DFT results

We ran r2SCAN on the V_Si(H)_4 defect near the interface of a SiO2 overlayer on Si-strained Si0.75Ge0.25(001) (3.5 Å from interface 1 on the Si0.75Ge0.25 side) (remark: one site in one model; a nearby site is lower; a lower state of another sort isn't counted; includes a wider rearrangement of the stack; not checked against measurements) and found that its binding energy (positive if bound) relative to 4 free H atoms (charge 0 before and after) is 12.06 eV, its binding energy (positive if bound) relative to 4 free H atoms (Fermi level at the VBM of Si0.75Ge0.25) is 12.06 eV and its binding energy (positive if bound) relative to 4 free H atoms (Fermi level at mid-gap of Si0.75Ge0.25) is 12.01 eV.